r²SCAN run on Np₆PuO₁₂ in R3̄ finished: density of states at the Fermi energy including spin-orbit interaction = 0.67 per eV per atom